Computed values

Within r2SCAN+rVV10, the reaction O-H* + (O)2TaCl3* → (O)3TaCl2* + HCl (later ligand exchange; following O-H* + TaCl5 → O-TaCl4* + HCl and then O-H* + O-TaCl4* → (O)2TaCl3* + HCl; the grafted Ta is bonded to two O of the surface) on amorphous SiO2 with 4.1 OH per nm² (1.45 nm² cell) (remark: one patch of a glass that a learned potential made) is found to have a TS distance between the H and Cl atoms that become bonded of 1.39 Å, a TS distance between the Ta and O atoms that become bonded of 2.14 Å, a TS bond length of the O–H bond that is cleaved of 1.46 Å, a TS bond length of the Ta–Cl bond that is cleaved of 2.76 Å and a lower bound on the imaginary frequency of the transition state of 308 cm-1.